Simulation summary

## Au-In-Ga compound Au2In2Ga (P6_3/mmc)
r2SCAN results
bulk elastic modulus: 78 GPa